diamond cubic Si (Fd-3m), Zn on Si's site next to interstitial Cu, net spin 2 μB at charge +1 and 1 μB at charge 0 by DD-r²SCAN (remark: the spin is unsure; the carrier changes its orbital on the way; from an extrapolated curve; such barriers missed their lab check, and real ones can be far lower) -> ΔE$_{b}$ for hole capture, q = 0 (classical, from potential energy curves along the configuration coordinate) 0.00 eV, hole capture barrier from Marcus theory (initial charge state 0) 0.00 eV
α-quartz SiO2 (P3221), Mg on Si's site next to a vacancy of O, net spin 1 μB at charge -1 and 0 μB at charge -2, in a metastable form at charge -2 by DFT-r2SCAN (remark: such barriers missed their lab check, and real ones can be far lower) -> electron capture barrier E$_{b}$ (classical, CCD, initial charge state q = -1) 0.01 eV, activation barrier for capture of an electron at charge -1, Marcus model 0.03 eV, hole capture barrier from Marcus theory (initial charge state -2) 1.16 eV
bixbyite diindium trioxide, O$_\text{i}$-H$_\text{i}$ pair, total spin moment of 1 μB in the +2 charge state and 0 μB in the +1 charge state, with a metastable structure in the +1 charge state by HISS (remark: the pair isn't bound at some charges; the host also self-traps holes; such barriers missed their lab check, and real ones can be far lower) -> ΔE$_{b}$ for hole capture, q = +1 (classical, from potential energy curves along the configuration coordinate) 0.03 eV, hole capture barrier from Marcus theory (initial charge state +1) 0.03 eV
o-hafnium(IV) oxide (Pca2$_{1}$, No. 29), N$_\text{O}$ defect, 4-fold Hf-coordinated O site, mean distance 2.18 Å, total magnetic moment 1 μB for q = 0 and 0 μB for q = -1, metastable configuration for q = 0 by HISS (remark: from an extrapolated curve; such barriers missed their lab check, and real ones can be far lower) -> ΔE$_{b}$ for hole capture, q = -1 (classical, from potential energy curves along the configuration coordinate) 0.19 eV
zinc monoxide, V$_\text{O}$-Ga$_\text{Zn}$ pair, total spin moment of 0 μB in the +3 charge state and 1 μB in the +2 charge state, with a metastable structure in the +2 charge state by DD-r²SCAN (remark: one charge is never the lowest (negative U); the pair isn't bound at some charges; such barriers missed their lab check, and real ones can be far lower) -> ΔE$_{b}$ for hole capture, q = +2 (classical, from potential energy curves along the configuration coordinate) 0.21 eV
alpha-aluminum(III) oxide (R-3c, No. 167), H$_\text{i}$-Zn$_\text{Al}$ pair, total magnetic moment 1 μB for q = +1 and 0 μB for q = 0 by DD-r²SCAN (remark: the carrier changes its orbital on the way; from an extrapolated curve; such barriers missed their lab check, and real ones can be far lower) -> ΔE$_{b}$ for hole capture, q = 0 (classical, from potential energy curves along the configuration coordinate) 0.00 eV
indium gallium zinc oxide (P2/m, No. 10), F$_\text{i}$-Li$_\text{Zn}$ pair, no cation disorder, net spin moment per supercell 1 μB in charge state -1 and 0 μB in charge state -2 by HISS (remark: the pair isn't bound at some charges; such barriers missed their lab check, and real ones can be far lower) -> electron capture barrier E$_{b}$ (classical, CCD, initial charge state q = -1) 0.02 eV, activation barrier for capture of an electron at charge -1, Marcus model 0.04 eV, hole capture barrier from Marcus theory (initial charge state -2) 0.04 eV
β-carborundum, N$_\text{i}$ defect, total magnetic moment 1 μB for q = +2 and 0 μB for q = +1 by DD-r²SCAN (remark: the spin is unsure; a lower electronic state was found; such barriers missed their lab check, and real ones can be far lower) -> electron capture barrier E$_{b}$ (classical, CCD, initial charge state q = +2) 1.15 eV, activation barrier for capture of an electron at charge +2, Marcus model 1.14 eV, ΔE$_{b}$ for hole capture, q = +1 (classical, from potential energy curves along the configuration coordinate) 0.00 eV, hole capture barrier from Marcus theory (initial charge state +1) 0.00 eV
monoclinic zirconium(IV) oxide (P2$_{1}$/c, No. 14), C$_\text{O}$ defect, 3-fold Zr-coordinated O site, mean distance 2.09 Å, total magnetic moment 1 μB for q = +1 and 0 μB for q = 0, metastable configuration for q = 0 by DFT-r2SCAN (remark: one charge is never the lowest (negative U); such barriers missed their lab check, and real ones can be far lower) -> electron capture barrier E$_{b}$ (classical, CCD, initial charge state q = +1) 0.07 eV, activation barrier for capture of an electron at charge +1, Marcus model 0.05 eV
anatase TiO2 (I41/amd), Zn on Ti's site, net spin 1 μB at charge -1 and 0 μB at charge -2 by DFT-HSE06 (remark: one charge is never the lowest (negative U); such barriers missed their lab check, and real ones can be far lower) -> electron capture barrier E$_{b}$ (classical, CCD, initial charge state q = -1) 0.22 eV
h-boron nitride (P6$_{3}$/mmc, No. 194), C$_\text{B}$ defect, total magnetic moment 1 μB for q = 0 and 0 μB for q = -1 by DFT-HSE06 (remark: such barriers missed their lab check, and real ones can be far lower) -> electron capture barrier E$_{b}$ (classical, CCD, initial charge state q = 0) 0.10 eV, activation barrier for capture of an electron at charge 0, Marcus model 0.11 eV
gallium mononitride, V$_\text{Ga}$-Cd$_\text{Ga}$ pair, total spin moment of 2 μB in the 0 charge state and 3 μB in the -1 charge state, with a metastable structure in the 0 charge state by HISS (remark: the same atoms are lower as another defect; may be a broken-symmetry spin state; the spin is unsure; the carrier changes its orbital on the way; from an extrapolated curve; such barriers missed their lab check, and real ones can be far lower) -> ΔE$_{b}$ for hole capture, q = -1 (classical, from potential energy curves along the configuration coordinate) 0.28 eV